First-principles data

## bare Ru(0001) slab, C atom (bonded to H, 2 C and Hf; one of 5 alike) of intact adsorbed HfCp(NMe2)3, coverage 0.99 per nm²
r²SCAN ΔSCF on r²SCAN+rVV10 geometries results
remark: not checked against measurements; the hole is probably overscreened in this small cell; a charge-transfer final state, so the main line may lie higher
core-level C 1s binding-energy shift (relative to C bonded to H, 2 C and Hf in gaseous HfCp(NMe2)3, after adding the adsorbate-free surface's work function): 0.34 eV
final-state (screening) part of the C 1s shift (relative to C bonded to H, 2 C and Hf in gaseous HfCp(NMe2)3, after adding the adsorbate-free surface's work function): -1.61 eV

## Mo(110), with half a layer of O in threefold hollows (2×1), C atom (in C2H8NSi; bonded to 3 H and N; one of 2 alike) of reacted SiH3(NMe2) (split into C2H8NSi (on Mo and O) and H (on Mo)), coverage 0.89 per nm²
r²SCAN ΔSCF on r²SCAN+rVV10 geometries results
remark: not checked against measurements; other products may be lower
core-level C 1s binding-energy shift (relative to C bonded to 3 H and N in gaseous SiH3(NMe2), after adding the adsorbate-free surface's work function): -0.66 eV
initial-state part of the C 1s shift (relative to C bonded to 3 H and N in gaseous SiH3(NMe2), after adding the adsorbate-free surface's work function): 1.40 eV
final-state (screening) part of the C 1s shift (relative to C bonded to 3 H and N in gaseous SiH3(NMe2), after adding the adsorbate-free surface's work function): -2.06 eV

## amorphous Al₂O₃ surface with OH at an areal density of 7.2 nm⁻², C atom (in a molecule with no bond to the surface; bonded to 3 F and C) of intact adsorbed CF3COOH, coverage 0.90 per nm²
HSE06 ΔSCF on r²SCAN+rVV10 geometries results
remark: not checked against measurements; one small patch, and a learned potential made the glass; the surface is metastable, as it has a lower form; at best metastable, as a reacted form is lower
core-level C 1s binding-energy shift (relative to C bonded to 3 F and C in gaseous CF3COOH): -1.13 eV

## bare W(110) slab, C atom (in C8H23N4Ti; bonded to 3 H and N; one of 6 alike) of reacted Ti(NMe2)4 (split into C8H23N4Ti (on W) and H (on W)), coverage 0.88 per nm²
r²SCAN ΔSCF on r²SCAN+rVV10 geometries results
remark: not checked against measurements; other products may be lower; the hole is probably overscreened in this small cell; a charge-transfer final state, so the main line may lie higher
core-level C 1s binding-energy shift (relative to C bonded to 3 H and N in gaseous Ti(NMe2)4, after adding the adsorbate-free surface's work function): 0.59 eV
final-state (screening) part of the C 1s shift (relative to C bonded to 3 H and N in gaseous Ti(NMe2)4, after adding the adsorbate-free surface's work function): -1.51 eV

## α-cristobalite SiO₂(101) with 4.9 Q³ silanols/nm², C atom (in C3H10NOSi; bonded to 3 H and Si) of the adsorbed product of the step O-SiMe2(NMe2)* + H2O → O-SiMe(NMe2)(OH)* + CH4 (earlier: SiMe2(NMe2)2 binds at O-H and loses NMe2 as HNMe2), coverage 0.61 per nm²
r²SCAN ΔSCF on r²SCAN+rVV10 geometries results
remark: not checked against measurements; the product may have lower forms
core-level C 1s binding-energy shift (relative to C bonded to 3 H and Si in gaseous SiMe2(NMe2)2): 0.55 eV
initial-state part of the C 1s shift (relative to C bonded to 3 H and Si in gaseous SiMe2(NMe2)2): 0.89 eV
final-state (screening) part of the C 1s shift (relative to C bonded to 3 H and Si in gaseous SiMe2(NMe2)2): -0.34 eV

## bare Ir(111), C atom (bonded to 2 H and 2 C; one of 2 alike) of intact adsorbed Ru(EtCp)2, coverage 0.98 per nm²
r²SCAN ΔSCF on r²SCAN+rVV10 geometries results
remark: not checked against measurements; partly dissociated, with a bond stretched by over 18%; at best metastable, as a reacted form is lower; the hole is probably overscreened in this small cell; a charge-transfer final state, so the main line may lie higher
core-level C 1s binding-energy shift (relative to C bonded to 2 H and 2 C in gaseous Ru(EtCp)2, after adding the adsorbate-free surface's work function): 0.85 eV
final-state (screening) part of the C 1s shift (relative to C bonded to 2 H and 2 C in gaseous Ru(EtCp)2, after adding the adsorbate-free surface's work function): -1.16 eV

## RuAl(110) (clean surface), C atom (bonded to 3 H and C) of intact adsorbed EtSH, coverage 1.00 per nm²
RPBE ΔSCF on r²SCAN+rVV10 geometries results
remark: not checked against measurements; at best metastable, as a reacted form is lower; the hole is probably overscreened in this small cell
core-level C 1s binding-energy shift (relative to C bonded to 3 H and C in gaseous EtSH, after adding the adsorbate-free surface's work function): -0.89 eV

## clean Ge(100)-p(2×2) surface with asymmetric dimers, C atom (bonded to 2 C and O) of intact adsorbed acetylacetone (enol), coverage 0.78 per nm²
HSE06 ΔSCF on r²SCAN+rVV10 geometries results
remark: not checked against measurements; less sure, as electrons probably drifted into a level that the hole pulls down
core-level C 1s binding-energy shift (relative to C bonded to O and 2 C in gaseous Hacac, 1.25, 1.43 and 1.50 Å from its heavy neighbours): -2.71 eV